Calculated properties

Co<sub>2</sub>Mn<sub>2</sub>Y [I4/mmm], -1% biaxial strain in the (110) plane; r2SCAN (remark: doubtful); atomic volume 15 Å³ per atom
Mg2Sc2Ti [I4/mmm], +1.5% shear strain between [001] and [110]; PET-OMAD-S (machine-learned potential) (remark: doubtful: it relaxed to a cell whose proportions differ from the given one's by over 8%); E(ε) − E(0) 0.662 meV atom⁻¹; shear stress τ 0.661 GPa